Calculated properties

oxygen vacancy in a TiN(001)/a-Al2O3/TiN(001) electrode stack, interface 2, a-Al2O3 side, 8.7 Å from the electrode's surface plane, site bonded to 3 Al, 8.6×10¹³ /cm² / r2SCAN (remark: one site in one model; not checked against measurements) / electrode scavenging energy for this O, substituting an interior N that is pushed to or towards the interface, negative if favorable 6.31 eV